formula	symmetry	system	method	remark	result
hexagonal Ir$_3$V	P6$_3$/mmc	(10$\bar{1}$0) slab, 9.4 Å film	r2SCAN	-	density of states within about 0.2 eV of the Fermi level 0.695 states/eV per atom
rhombohedral AuPtRh$_2$Mg$_4$	R$\bar{3}$m	-	r2SCAN	-	density of states within about 0.2 eV of the Fermi level 0.157 states/eV per atom
tetragonal AgAu$_2$Mg$_2$	P4/mbm	(100) slab, 11.2 Å film	PBEsol+D3(BJ)	-	density of states within about 0.2 eV of the Fermi level 0.358 states/eV per atom
YScAs	P4/nmm	-	GAM	-	density of states within about 0.2 eV of the Fermi level 0.765 states/eV per atom
tetragonal BiTi$_2$	I4/mmm	(100) slab, 8.1 Å film	HSE06	-	density of states within about 0.2 eV of the Fermi level 0.881 states/eV per atom
CuSc$_2$S	-	(110)-oriented film, about 10 Å thick (on the ordered crystal's own axes)	PBEsol	-	density of states within about 0.2 eV of the Fermi level 0.768 states/eV per atom
Zn$_5$Cu$_4$Pd	-	(110)-oriented film, about 8 Å thick, with Cd for the outermost Zn	WC	doubtful	density of states within about 0.2 eV of the Fermi level 0.373 states/eV per atom
IrRhGe4	I41/amd	(110) surface, 6.2 Å film	r²SCAN+SOC	-	density of states within about 0.2 eV of the Fermi level 0.509 states/eV per atom
ScHfTi2Sb2	I4mm	-	TM	-	density of states within about 0.2 eV of the Fermi level 0.800 states/eV per atom
Rh2Ni3	-	(001) film, about 13 Å thick ({110} on the underlying cubic axes), with Co for the outermost Ni	vdW-DF-cx	-	density of states within about 0.2 eV of the Fermi level 1.540 states/eV per atom; spin polarisation near the Fermi level -19.63 %; largest spin moment on one atom 1.832 μB
La2CuAl6Si4	R-3m	(10-11) surface, 3.6 Å film	r2SCAN	-	density of states within about 0.2 eV of the Fermi level 0.491 states/eV per atom
orthorhombic GeSiCSn	Pmm2	(010) slab, 13.2 Å film	HSE12s	-	density of states within about 0.2 eV of the Fermi level 0.177 states/eV per atom
Ta10W	C2/m	(100) surface, 17.5 Å film	r2SCAN	-	density of states within about 0.2 eV of the Fermi level 1.065 states/eV per atom
tetragonal Rh$_5$Zr$_4$Mg	P4/mmm	-	HSE06	-	density of states within about 0.2 eV of the Fermi level 0.596 states/eV per atom
orthorhombic Ga$_6$NiCo$_5$	Cmmm	(010) slab, 12.0 Å film	SOGGA	-	density of states within about 0.2 eV of the Fermi level 0.564 states/eV per atom; largest spin moment on one atom 0.001 μB
monoclinic In$_3$Pd$_2$Ca$_2$	C2/m	(100) slab, 9.5 Å film	PBEsol	-	density of states within about 0.2 eV of the Fermi level 0.598 states/eV per atom
hexagonal FeSc$_6$Se$_2$	P$\bar{6}$2m	-	PBEsol	-	density of states within about 0.2 eV of the Fermi level 1.050 states/eV per atom; shear modulus (Hill average) 39.03 GPa; Young's modulus (Hill average) 101.4 GPa; elastic constant C11 125.1 GPa; elastic constant C12 81.26 GPa; elastic constant C13 53.39 GPa
orthorhombic Pd$_2$Mg	Pnma	(001) slab, 16.2 Å film	r²SCAN+SOC	-	density of states within about 0.2 eV of the Fermi level 0.353 states/eV per atom
Ta2RuN3	P-62m	(10-10) surface, 17.7 Å film	HSE12	-	density of states within about 0.2 eV of the Fermi level 0.251 states/eV per atom
monoclinic Au$_2$Pd$_8$Te	C2/m	(100) slab, 20.6 Å film	r2SCAN	-	density of states within about 0.2 eV of the Fermi level 0.693 states/eV per atom
orthorhombic Pt$_2$Mo	Immm	(001) slab, 4.1 Å film	LDA	-	density of states within about 0.2 eV of the Fermi level 1.926 states/eV per atom
tetragonal Rh$_2$LaSi$_2$	I4/mmm	-	PBEsol	-	density of states within about 0.2 eV of the Fermi level 0.536 states/eV per atom
YMnAu$_4$	-	thin film exposing the (110) face, about 8 Å thick, with palladium in place of the outermost gold	HSE06	-	density of states within about 0.2 eV of the Fermi level 0.348 states/eV per atom; spin polarisation near the Fermi level -14.14 %; largest spin moment on one atom 4.562 μB
monoclinic SnIrS$_4$	P2/m	-	rVV10	-	density of states within about 0.2 eV of the Fermi level 0.505 states/eV per atom; shear modulus (Hill average) 32.09 GPa; Young's modulus (Hill average) 81.38 GPa; Poisson's ratio (Hill average) 0.268
rhombohedral Co$_4$Fe	R$\bar{3}$m	(0001) slab, 12.0 Å film	BEEF-vdW	-	density of states within about 0.2 eV of the Fermi level 1.011 states/eV per atom; spin polarisation near the Fermi level -74.30 %; largest spin moment on one atom 2.650 μB
PdV2S2Se4	C2/m	sheet, 1 layer	optPBE-vdW	-	density of states within about 0.2 eV of the Fermi level 0.265 states/eV per atom
orthorhombic Al$_3$Ag	Pmmn	(010) slab, 4.0 Å film	r²SCAN+rVV10	doubtful	density of states within about 0.2 eV of the Fermi level 0.502 states/eV per atom
rhombohedral Y$_2$N	R$\bar{3}$m	(11$\bar{2}$0) slab, 8.7 Å film	PBEsol	-	density of states within about 0.2 eV of the Fermi level 1.015 states/eV per atom
Nb$_8$Ta	-	(100)-oriented film, about 10 Å thick, with Cr for the outermost Nb	HSE06	doubtful	density of states within about 0.2 eV of the Fermi level 0.711 states/eV per atom
hexagonal Al$_2$NiPtTi$_2$	P$\bar{6}$m2	(11$\bar{2}$0) slab, 6.5 Å film	r2SCAN	-	density of states within about 0.2 eV of the Fermi level 1.112 states/eV per atom
CaNi2In2	C2/m	(010) surface, 9.9 Å film	r²SCAN+rVV10	doubtful	density of states within about 0.2 eV of the Fermi level 0.680 states/eV per atom
tetragonal CuAg$_4$La$_5$	P4/mmm	(101) slab, 3.6 Å film	HSE06	-	density of states within about 0.2 eV of the Fermi level 1.023 states/eV per atom